AlGaO$_{3}$ (R-3)
functional: r2SCAN meta-GGA
remark: doubtful: it includes the strain energy of another functional's geometry
relative energy E$_{rel}$ (reference: R32 ordering): -3.772 meV atom⁻¹